Relaxed structures from a DFT study of the reaction O-H* + SiMe2(OMe)2 → O-SiMe2(OMe)* + MeOH (first ligand exchange) on hydroxylated α-Al2O3(0001), with 15.3 bridging OH per nm²

They can include metastable forms, forms that only their symmetry keeps from distorting, and reference structures, such as a clean host or a free molecule. Many lattices were held, and may come from another functional. Learned potentials proposed many of the starting structures, and made any amorphous part.

A slab (49 Al, 3 C, 29 H, 85 O and 1 Si atoms), relaxed in r2SCAN+rVV10 with the first 35 atoms held:
167
Lattice="12.5758 0 0 -6.2879 10.891 0 0 0 25" pbc="T T F"
Al 0.001 0 6
Al 8.085 1.556 6
Al 3.594 3.112 6
Al -0.897 4.668 6
Al 7.187 6.224 6
Al 2.696 7.78 6
Al -1.796 9.335 6
O 11.002 0.59 6.137
O 1.299 1.069 6.137
O 3.871 1.453 6.137
O 6.511 2.146 6.137
O 9.383 2.625 6.137
O -0.621 3.009 6.137
O 2.019 3.702 6.137
O 4.892 4.181 6.137
O 7.464 4.565 6.137
O -2.472 5.258 6.137
O 0.401 5.737 6.137
O 2.972 6.121 6.137
O 5.612 6.814 6.137
O -4.091 7.293 6.137
O -1.519 7.677 6.137
O 1.121 8.369 6.137
O 3.994 8.848 6.137
O 6.565 9.233 6.137
O -3.37 9.925 6.137
O -0.498 10.404 6.137
O 2.074 10.788 6.137
Al 5.39 1.038 7.002
Al 0.899 2.594 7.002
Al 8.984 4.149 7.002
Al 4.492 5.705 7.002
Al 0.001 7.261 7.002
Al -4.49 8.817 7.002
Al 3.594 10.373 7.002
Al 2.695 0.519 7.28
Al 10.781 2.074 7.278
Al 6.289 3.631 7.278
Al 1.798 5.187 7.28
Al -2.694 6.742 7.276
Al 5.389 8.299 7.28
Al 0.9 9.854 7.277
O 4.277 0.068 8.279
O 6.788 0.559 8.275
O 9.599 0.932 8.276
O -0.214 1.623 8.277
O 2.296 2.12 8.286
O 5.109 2.491 8.281
O 7.87 3.178 8.277
O 10.38 3.671 8.273
O 0.622 4.043 8.283
O 3.378 4.729 8.285
O 5.886 5.222 8.279
O 8.698 5.599 8.273
O -1.115 6.29 8.274
O 1.399 6.781 8.276
O 4.204 7.15 8.282
O 6.97 7.846 8.276
O -3.092 8.339 8.274
O -0.282 8.711 8.275
O 2.478 9.403 8.273
O 4.992 9.895 8.274
O -4.773 10.269 8.277
Al 8.088 1.553 9.148
Al -0.898 4.666 9.145
Al 7.185 6.221 9.143
Al -1.793 9.334 9.145
Al 0.001 0.001 9.152
Al 3.599 3.109 9.158
Al 2.692 7.783 9.153
Al 5.393 1.038 9.607
Al 0.898 2.598 9.614
Al 8.98 4.148 9.602
Al 4.482 5.706 9.612
Al 0.001 7.261 9.602
Al -4.494 8.819 9.603
Al 3.593 10.371 9.606
O -0.631 3.229 10.449
O 0.198 5.627 10.448
O 8.307 7.187 10.45
O 3.802 8.738 10.444
O 8.362 0.121 10.458
O 11.188 0.476 10.461
O 1.111 0.966 10.463
O 3.869 1.679 10.455
O 6.703 2.036 10.456
O 9.196 2.52 10.46
O 2.216 3.601 10.506
O 4.694 4.084 10.491
O 7.465 4.79 10.456
O -2.293 5.144 10.459
O 2.957 6.311 10.478
O 5.803 6.697 10.458
O -1.516 7.902 10.456
O 1.311 8.251 10.456
O 6.565 9.46 10.453
O -3.181 9.812 10.458
O -0.679 10.299 10.463
Al 2.695 0.514 11.37
Al 10.78 2.068 11.377
Al 6.297 3.637 11.374
Al 1.755 5.183 11.391
Al -2.69 6.743 11.373
Al 5.393 8.303 11.384
Al 0.914 9.84 11.378
Al 12.551 0.013 11.729
Al 8.064 1.574 11.714
Al 3.587 3.128 11.738
Al -0.936 4.682 11.71
Al 7.185 6.256 11.703
Al 2.702 7.778 11.725
Al -1.811 9.354 11.71
O 5.147 2.635 12.523
O 0.597 4.211 12.539
O 6.952 0.434 12.615
H 4.835 0.593 12.617
O 9.603 1.101 12.56
O -0.425 1.542 12.622
O 2.455 1.979 12.603
H 0.325 2.163 12.636
O 7.66 3.101 12.624
O 10.523 3.55 12.604
H 8.424 3.706 12.65
O 6.051 5.131 12.601
O 8.715 5.768 12.559
O -1.322 6.213 12.613
H 4.492 6.44 12.609
O 1.545 6.653 12.558
H -0.573 6.835 12.606
O 4.25 7.375 12.555
O 6.789 7.774 12.601
O -2.935 8.223 12.6
H 7.538 8.394 12.623
O -0.273 8.879 12.57
O 2.28 9.303 12.615
O 5.121 9.777 12.579
H 3.051 9.899 12.646
O -4.761 10.429 12.551
O -2.212 10.875 12.62
O 3.197 4.582 12.809
H 7.39 0.135 13.417
H 2.846 1.633 13.408
H 5.41 2.718 13.438
H -1.636 3.258 13.42
H 6.464 4.835 13.418
H -2.527 7.929 13.419
H 5.384 9.4 13.423
H 9.778 1.361 13.465
H 0.76 4.409 13.473
H 8.872 6.056 13.459
H 1.561 6.488 13.502
H -0.131 9.2 13.461
H -4.6 10.646 13.469
Si 3.293 4.715 14.424
H 5.146 6.352 14.796
O 1.687 4.837 14.91
H 3.771 2.259 14.996
H 3.592 7.135 14.955
C 4.128 6.206 15.163
C 4.053 3.259 15.331
H 5.148 3.318 15.33
C 1.275 5.089 16.243
H 4.173 6.059 16.249
H 0.184 5.132 16.259
H 3.761 3.338 16.385
H 1.671 6.044 16.607
H 1.603 4.29 16.919
